With r2SCAN meta-GGA, we obtain for Al₅V₄ (space group C2/m, No. 12) a formation energy per atom of -0.3 eV atom⁻¹.
With r2SCAN meta-GGA, we obtain for Ca₃Ge₅Rh₆ (space group Pmmn, No. 59) a formation energy per atom of -0.8 eV atom⁻¹.
With r²SCAN+rVV10, we obtain for Ag₂GaTe₃ (space group Cc, No. 9) a formation energy per atom of -0.2 eV atom⁻¹.
Calculations on LiNa₂O₄V (space group Pmn2₁, No. 31) with r2SCAN meta-GGA yield a formation energy per atom of -2.4 eV atom⁻¹.
Calculations on Co₃Fe (space group P4/mmm, No. 123) with r2SCAN meta-GGA yield a formation energy per atom of -0.1 eV atom⁻¹.
With r²SCAN+rVV10, we obtain for DyS₆Sm₂Tl₃ (space group C2/m, No. 12) a formation energy per atom of -1.7 eV atom⁻¹.
With r2SCAN meta-GGA, we obtain for Ni₂Sn₂Y (space group C2/m, No. 12) a formation energy per atom of -0.5 eV atom⁻¹.
With r2SCAN meta-GGA, we obtain for AgHoS₂ (space group P4₁2₁2, No. 92) a formation energy per atom of -1.6 eV atom⁻¹.